PBEsol gives TiWAl4 (Amm2) (+1% uniaxial strain along [001]) a longest distance from Ti to its first shell of neighbours of 2.923 Å and a mean transverse strain of -0.356 %.
PBEsol predicts that orthorhombic TiZrGe (#63) has a longest distance from Ti to its first shell of neighbours of 3.369 Å.
PBE predicts that columbite titanium(IV) oxide (+1.6% axial strain in the [001] direction) has a longest distance from Ti to its first shell of neighbours of 2.115 Å and a mean transverse strain of -0.518 %.
PBEsol gives orthorhombic TiVSi2 (#71) (+3% axial strain in the [001] direction) a longest distance from Ti to its first shell of neighbours of 2.816 Å and a mean transverse strain of -1.354 %.
PBEsol gives TiTaRe2 (Pmmm) (-1% biaxial strain in the (010) plane) a longest distance from Ti to its first shell of neighbours of 2.712 Å and a strain normal to the (010) plane of 0.892 %.
r2SCAN predicts that orthorhombic Pb3HfTi2O9 (#65) (at 4 GPa) has a longest distance from Ti to its first shell of neighbours of 1.999 Å and a change in volume of -2.113 %.
PBEsol gives Hf2Zr2TiN5 (Immm) a longest distance from Ti to its first shell of neighbours of 2.238 Å.
PBE predicts that Nb3TiO8 (C2/m) (-1.5% biaxial strain in the (001) plane) has a longest distance from Ti to its first shell of neighbours of 2.021 Å and a strain normal to the (001) plane of 1.855 %.
r2SCAN predicts that C54 titanium disilicide (at 2.5 GPa) has a longest distance from Ti to its first shell of neighbours of 2.760 Å and a change in volume of -1.643 %.
PBEsol gives monoclinic TiTa2W2Cr (#12) (+1.2% axial strain in the [100] direction) a longest distance from Ti to its first shell of neighbours of 2.597 Å and a mean transverse strain of -0.371 %.
PBE gives BaSrZrTiO6 (Pmmm) (at 4 GPa) a longest distance from Ti to its first shell of neighbours of 2.043 Å and a change in volume of -2.384 %.
PBEsol predicts that orthorhombic TiWSi4 (#38) (+2% axial strain in the [100] direction) has a longest distance from Ti to its first shell of neighbours of 2.686 Å and a mean transverse strain of -0.685 %.
rev-vdW-DF2 predicts that orthorhombic WTiMo2Te8 (#25) has a longest distance from Ti to its first shell of neighbours of 2.793 Å.
PBEsol predicts that orthorhombic barium metatitanate (+2% axial strain in the [010] direction) has a longest distance from Ti to its first shell of neighbours of 2.222 Å and a mean transverse strain of -0.223 %.
PBEsol gives orthorhombic ZrTaTi2Si4 (#65) (-1% axial strain in the [100] direction) a longest distance from Ti to its first shell of neighbours of 2.925 Å and a mean transverse strain of 0.314 %.
r2SCAN predicts that orthorhombic ordered TiGe0.5Si1.5 (#21) has a longest distance from Ti to its first shell of neighbours of 2.853 Å.
PBEsol predicts that TiW (Cmmm) (+3% uniaxial strain along [010]) has a longest distance from Ti to its first shell of neighbours of 2.794 Å and a mean transverse strain of -1.089 %.
r2SCAN predicts that orthorhombic CaSrTi2O6 (#38) (under biaxial strain of -1% in the (001) plane) has a longest distance from Ti to its first shell of neighbours of 2.047 Å and a strain normal to the (001) plane of 0.743 %.
r2SCAN predicts that orthorhombic TiTaCu6 (#25) has a longest distance from Ti to its first shell of neighbours of 2.753 Å.
PBE predicts that monoclinic TiSi3O8 (#12) (under biaxial strain of +2.25% in the (010) plane) has a longest distance from Ti to its first shell of neighbours of 2.037 Å and a strain normal to the (010) plane of -1.214 %.
PBE predicts that orthorhombic HfNbTi2Si4 (#25) (at 12 GPa) has a longest distance from Ti to its first shell of neighbours of 2.880 Å and a change in volume of -7.804 %.
r2SCAN predicts that Ti3MoN2 (Imm2) has a longest distance from Ti to its first shell of neighbours of 2.091 Å.
PBEsol gives orthorhombic TiGe2O6 (#21) (at 2.5 GPa) a longest distance from Ti to its first shell of neighbours of 1.788 Å and a change in volume of -2.776 %.
r2SCAN predicts that monoclinic ZrTi6N7 (#12) (under biaxial strain of -1.6% in the (001) plane) has a longest distance from Ti to its first shell of neighbours of 2.174 Å and a strain normal to the (001) plane of 1.051 %.